First-principles data

formula & theory & length of the Ti-Br bond to the dissociating ligand before dissociation [Å] & sum of Wiberg-Mayer bond orders to the leaving ligand & relaxed bond force constant k_relaxed for the bond that dissociates [N/m] & Bader charge of the leaving ligand in the reactant [e] & electronic dissociation energy to unrelaxed fragments [kJ/mol] \\
\hline
the gas-phase reaction TiBr2 → TiBr + Br & PBE0-D3(BJ) & 2.381 & 0.85 & 181 & -0.68 & 431 \\